First-principles data

Crystal & Case & Theory & Force on tungsten directed back towards the surface at 13.65 fs [eV/Å] & Force on tungsten directed back towards the surface at 25.17 fs [eV/Å] & Force on tungsten directed back towards the surface at 39.76 fs [eV/Å] & Force on tungsten directed back towards the surface at 52.59 fs [eV/Å] & Force on tungsten directed back towards the surface at 69.16 fs [eV/Å] & Force on tungsten directed back towards the surface at 86.98 fs [eV/Å] \\
\hline
O/W(110) at a coverage of 10.6 atoms/nm² & recoil ejection of W from the surface, one trajectory following a 17.97 eV push of W directly away from the surface along its normal, 10 W-W and 3 W-O bonds holding it, 1.16 Å beneath the uppermost atom, 0.85 nm² cell at 0 K & r2SCAN molecular dynamics & 6.09 & 2.34 & 2.87 & 3.61 & 3.54 & 5.98 \\